First-principles data

[DFT (PBEsol)] ruthenium at a Σ7 (321)[-111] symmetrical tilt grain boundary in face-centered cubic copper, solute concentration per unit boundary area: 1.05 nm⁻² (remark: the same calculation in r2SCAN missed its lab check): E_seg at the most stable site (reference: most stable site in bulk Cu, negative = bound) = -0.14 eV